{"formula": "orthorhombic SbTa5", "sg": "Cmmm", "xc": "r²SCAN", "Ta 5d electron count per atom (filled states)": 4.1, "mean energy of the filled tantalum 5d states measured from the Fermi level [eV]": -2.07, "Sb 5s electron count per atom (filled states)": 1.4, "mean energy of the filled antimony 5s states measured from the Fermi level [eV]": -11.09, "Sb 5p electron count per atom (filled states)": 3.5, "mean energy of the filled antimony 5p states measured from the Fermi level [eV]": -4.67}
{"formula": "Ti2NiIrCu2Al2", "sg": "P-4m2", "xc": "r²SCAN", "Ti 3d electron count per atom (filled states)": 2.9, "mean energy of the filled titanium 3d states measured from the Fermi level [eV]": -2.34, "Ni 3d electron count per atom (filled states)": 8.8, "mean energy of the filled nickel 3d states measured from the Fermi level [eV]": -2.23, "Ir 5d electron count per atom (filled states)": 8.1, "mean energy of the filled iridium 5d states measured from the Fermi level [eV]": -3.49}